MgHf9Ga2Sb4(110) surface (I-42m) by r2SCAN+rVV10 => γ_surf 1.69 J m-2
CaYTe2 (Fd-3m), (100) surface by DFT-r2SCAN => γ_surf 0.38 J m-2
Na6LiSc14As7S14(12-32) surface (R-3) by r2SCAN+rVV10 => γ_surf 0.89 J m-2
Ta2W3Ge2Si8(131) surface (C2) by r2SCAN+rVV10 => γ_surf 1.94 J m-2